Computed values

At the r2SCAN level, an O atom (bonded to 1 In and 4 Zn; 3.49 Å from the defect) at interstitial H (charge +1; as a hydroxyl; nearest metals Zn at 2.2 Å, Zn at 2.3 Å, Zn at 2.5 Å, Zn at 2.8 Å and Zn at 2.9 Å) in amorphous oxide of In and Zn in the atomic ratio 1:5 (remark: not checked against measurements; a learned potential made the glass; without the cell's charged background, about 0.2 eV higher per unit of positive charge; with the core hole its sign may differ) shows an initial-state O 1s binding energy relative to the average for oxygen in the defect-free film of 0.73 eV and an O 1s BE shift (initial state only, same atom, defective minus pristine) of 0.41 eV.
According to r2SCAN, an O atom (bonded to 3 Ga; 2.62 Å from the defect) at an O vacancy holding two H (charge 0; as two H on metals; the missing O was bonded to 3 Ga; nearest metals Ga at 1.8 Å, Ga at 1.9 Å, Ga at 2.0 Å, Ga at 2.8 Å and Ga at 3.2 Å) in amorphous Ga2O3 (remark: not checked against measurements; a learned potential made the glass; with the core hole its sign may differ) has an initial-state O 1s binding energy relative to the average for oxygen in the defect-free film of -1.03 eV and an O 1s BE shift (initial state only, same atom, defective minus pristine) of -0.08 eV.
According to r2SCAN, an O atom (of a hydroxyl; neighbours Ga at 1.88 Å (which has 4 O), In at 2.10 Å (6 O); H at 0.974 Å; 0.97 Å from the defect) at interstitial H (charge -1; as a hydroxyl; nearest metals Ga at 2.5 Å, Ga at 2.6 Å, In at 2.8 Å, Ga at 2.8 Å and Ga at 3.6 Å) in amorphous indium gallium zinc oxide with an atomic ratio of In:Ga:Zn = 1:4:1 (remark: not checked against measurements; a learned potential made the glass; metals trap two of the electrons, and in HSE06 such forms are almost never as stable as charge +1; without the cell's charged background, about 0.2 eV higher per unit of positive charge; with the core hole its sign may differ) has an initial-state O 1s binding energy relative to the average for oxygen in the defect-free film of 0.31 eV and an O 1s BE shift (initial state only, same atom, defective minus pristine) of 0.54 eV.
According to r2SCAN, an O atom (bonded to 4 Zn; 3.02 Å from the defect) at an O vacancy with one H 3.9 Å away (charge -1; as H on metal; the missing O was bonded to 4 Zn; the metals nearest to the vacant site are Zn at 1.6 Å, Zn at 1.8 Å, Zn at 1.9 Å, Zn at 2.1 Å and Zn at 2.9 Å) in amorphous oxide of Ga and Zn in the atomic ratio 1:2 (remark: not checked against measurements; a learned potential made the glass; it may ionize in a larger cell; metals trap two of the electrons, and in HSE06 such forms are almost never as stable as charge +1; without the cell's charged background, about 0.2 eV higher per unit of positive charge; with the core hole its sign may differ) has an initial-state O 1s binding energy relative to the average for oxygen in the defect-free film of -0.44 eV and an O 1s BE shift (initial state only, same atom, defective minus pristine) of -0.11 eV.
According to r2SCAN, an O atom (bonded to 3 Zn; to 4 Zn without the defect; 3.32 Å from the defect) at interstitial H (charge -1; as H on metal; nearest metals Zn at 1.7 Å, Zn at 1.7 Å, Ga at 2.9 Å, Zn at 3.2 Å and Zn at 3.2 Å) in amorphous oxide of Ga and Zn in the atomic ratio 1:5 (remark: not checked against measurements; a learned potential made the glass; usually not the lowest form at this charge; without the cell's charged background, about 0.2 eV higher per unit of positive charge; with the core hole its sign may differ) has an initial-state O 1s binding energy relative to the average for oxygen in the defect-free film of -0.60 eV and an O 1s BE shift (initial state only, same atom, defective minus pristine) of -0.60 eV.
According to r2SCAN, an O atom (bonded to 2 In, 1 Ga and 1 Zn; to 2 In and 1 Zn without the defect; 1.64 Å from the defect) at an O vacancy with one H 3.9 Å away (charge -1; as H on metal; the missing O was bonded to 2 In and 1 Zn; the metals nearest to the vacant site are Ga at 1.1 Å, Zn at 1.8 Å, Zn at 2.0 Å, In at 3.3 Å and Zn at 3.4 Å) in amorphous In-Ga-Zn oxide (In:Ga:Zn = 3:1:1) (remark: not checked against measurements; a learned potential made the glass; it may ionize in a larger cell; metals trap two of the electrons, and in HSE06 such forms are almost never as stable as charge +1; without the cell's charged background, about 0.2 eV higher per unit of positive charge; with the core hole its sign may differ) has an initial-state O 1s binding energy relative to the average for oxygen in the defect-free film of -0.07 eV and an O 1s BE shift (initial state only, same atom, defective minus pristine) of 0.24 eV.
According to r2SCAN, an O atom (bonded to 3 Ga; 2.26 Å from the defect) at interstitial H (charge -1; as a hydroxyl; nearest metals Ga at 2.2 Å, Zn at 2.5 Å, Ga at 2.5 Å, Ga at 2.7 Å and Ga at 3.1 Å) in amorphous Ga-Zn oxide (Ga:Zn = 5:1) (remark: not checked against measurements; a learned potential made the glass; metals trap two of the electrons; includes a lasting rearrangement of the glass; without the cell's charged background, about 0.2 eV higher per unit of positive charge; with the core hole its sign may differ) has an initial-state O 1s binding energy relative to the average for oxygen in the defect-free film of -0.22 eV and an O 1s BE shift (initial state only, same atom, defective minus pristine) of -0.10 eV.
According to r2SCAN, an O atom (bonded to 1 In and 2 Ga; 2.93 Å from the defect) at interstitial H (charge +1; as a hydroxyl; nearest metals Ga at 2.5 Å, In at 2.5 Å, Ga at 2.7 Å, In at 2.7 Å and Ga at 3.0 Å) in amorphous In-Ga oxide (In:Ga = 3:1) (remark: not checked against measurements; a learned potential made the glass; includes a lasting rearrangement of the glass; without the cell's charged background, about 0.2 eV higher per unit of positive charge; with the core hole its sign may differ) has an initial-state O 1s binding energy relative to the average for oxygen in the defect-free film of 0.16 eV and an O 1s BE shift (initial state only, same atom, defective minus pristine) of 0.42 eV.
According to r2SCAN, an O atom (bonded to 3 Ga; 3.07 Å from the defect) at an O vacancy (charge 0; the missing O was bonded to 1 Ga and 3 Zn; nearest metals Zn at 1.6 Å, Ga at 1.6 Å, Zn at 1.8 Å, Ga at 3.0 Å and Zn at 3.0 Å) in amorphous oxide of Ga and Zn in the atomic ratio 1:1 (remark: not checked against measurements; a learned potential made the glass; with the core hole its sign may differ) has an initial-state O 1s binding energy relative to the average for oxygen in the defect-free film of 0.59 eV and an O 1s BE shift (initial state only, same atom, defective minus pristine) of -0.22 eV.
At the r2SCAN level, an O atom (neighbours Ga at 1.83 Å (which has 4 O), Ga at 1.87 Å (4 O), Zn at 1.97 Å (4 O); 2.84 Å from the defect) at an O vacancy holding one H (charge +1; as H on metal; the missing O was bonded to 3 Ga; nearest metals Ga at 1.8 Å, Ga at 1.9 Å, Ga at 2.9 Å, Ga at 3.5 Å and Zn at 3.5 Å) in amorphous Ga-Zn oxide (Ga:Zn = 2:1) (remark: not checked against measurements; a learned potential made the glass; without the cell's charged background, about 0.2 eV higher per unit of positive charge; with the core hole its sign may differ) shows an initial-state O 1s binding energy relative to the average for oxygen in the defect-free film of 0.48 eV and an O 1s BE shift (initial state only, same atom, defective minus pristine) of 0.48 eV.
According to r2SCAN, an O atom (bonded to 2 In and 2 Zn; 2.72 Å from the defect) at interstitial H (charge -1; as H on metal; nearest metals Zn at 1.7 Å, In at 1.9 Å, In at 2.7 Å, In at 3.1 Å and In at 3.2 Å) in amorphous oxide of In and Zn in the atomic ratio 2:1 (remark: not checked against measurements; a learned potential made the glass; usually not the lowest form at this charge; without the cell's charged background, about 0.2 eV higher per unit of positive charge; with the core hole its sign may differ) has an initial-state O 1s binding energy relative to the average for oxygen in the defect-free film of -0.04 eV and an O 1s BE shift (initial state only, same atom, defective minus pristine) of -0.12 eV.
At the r2SCAN level, an O atom (of a hydroxyl; neighbours In at 2.19 Å (which has 6 O), In at 2.27 Å (6 O), In at 2.29 Å (5 O); H at 0.973 Å; 0.97 Å from the defect) at interstitial H (charge -1; as a hydroxyl; nearest metals In at 2.6 Å, In at 2.7 Å, In at 2.7 Å, In at 2.9 Å and In at 3.5 Å) in amorphous In2O3 (remark: not checked against measurements; a learned potential made the glass; it may ionize in a larger cell; metals trap two of the electrons, and in HSE06 such forms are almost never as stable as charge +1; includes a lasting rearrangement of the glass; without the cell's charged background, about 0.2 eV higher per unit of positive charge; with the core hole its sign may differ) shows an initial-state O 1s binding energy relative to the average for oxygen in the defect-free film of 1.13 eV and an O 1s BE shift (initial state only, same atom, defective minus pristine) of 0.50 eV.